Simulation summary

Formula  Space group  Method  Remark  E_form [eV/atom]
Pd3NiGeSi3  Pm  DFT-LDA  doubtful: it includes the strain energy of another functional's geometry  -0.6
Y3LaO6  P3m1, No. 156  r2SCAN meta-GGA  doubtful: it includes the strain energy of another functional's geometry  -3.8
ordered GaSe0.5S0.5  R3m, No. 160  DFT-LDA  -  -0.7
NiIrHf2  P4/mmm, No. 123  DFT (PBEsol)  -  -0.7